Simulation summary

Task: estimate the HSE06 result for sodium platinum oxide (NaPt3O4) (space group Pm-3n, #223) (r2SCAN structure).
Answer: average carrier speed at the Fermi level 9.96 ×10⁵ m/s

Q: What does r²SCAN + spin-orbit coupling give for barium arsenide (BaAs3) (space group C2/m, #12) (r2SCAN structure, axes c < b < a) (remark: without dispersion, so weakly bound layers or chains may lie too far apart; its Fermi surface is small, so slight doping could change this greatly; it has a gap, or nearly one, in some functional, so may be no metal)?
A: The average carrier speed at the Fermi level is 3.19 ×10⁵ m/s.

Q: What does HSE06 give for silver molybdenum telluride (AgMo6Te6) (space group C2/m, #12) (r2SCAN structure, axes b < c < a) (remark: without dispersion, so weakly bound layers or chains may lie too far apart)?
A: The average carrier speed at the Fermi level is 2.65 ×10⁵ m/s.

Task: estimate the r²SCAN + spin-orbit coupling result for Chevrel-phase NaMo6Se8 (r2SCAN structure).
Answer: average carrier speed at the Fermi level 1.63 ×10⁵ m/s

Task: estimate the r²SCAN result for niobium palladium arsenide (Nb5Pd4As4) (space group I4/m, #87) (r2SCAN structure).
Answer: average carrier speed at the Fermi level 3.12 ×10⁵ m/s

Task: estimate the LAK result for NbIr (space group P4/mmm) (r2SCAN structure) (remark: the lattice has imaginary phonons at 295 K in one or more functionals).
Answer: average carrier speed at the Fermi level 7.49 ×10⁵ m/s

Q: What does PBEsol give for alpha-La3Al11 (r2SCAN structure, axes a < b < c)?
A: The average carrier speed at the Fermi level is 6.13 ×10⁵ m/s.

Q: What does PBEsol give for cobalt palladium phosphide (CoPdP) (space group P4/nmm, #129) (r2SCAN structure)?
A: The average carrier speed at the Fermi level is 4.10 ×10⁵ m/s.

Q: What does HSE06 give for intermetallic Li2Tl (space group Cmcm, #63) (r2SCAN structure, axes a < c < b)?
A: The average carrier speed at the Fermi level is 10.3 ×10⁵ m/s.

Q: What does r²SCAN give for MnP-type ZrTe (space group Pnma, #62) (r2SCAN structure, axes b < c < a)?
A: The average carrier speed at the Fermi level is 3.40 ×10⁵ m/s.

Task: estimate the r²SCAN + spin-orbit coupling result for hafnium nickel germanide (HfNiGe) (space group Pnma, #62) (r2SCAN structure, axes b < a < c).
Answer: average carrier speed at the Fermi level 2.86 ×10⁵ m/s

Q: What does PBEsol give for NbNiP2 (space group Pnma) (r2SCAN structure, axes b < a < c)?
A: The average carrier speed at the Fermi level is 3.74 ×10⁵ m/s.